Calculated properties

NbFeIr6 in P-6m2 by LDA (remark: not the ground state; doubtful: it includes the strain energy of another functional's geometry) -> energy of mixing from NbIr3 and FeIr3 in the P63/mmc structure 30.68 meV/atom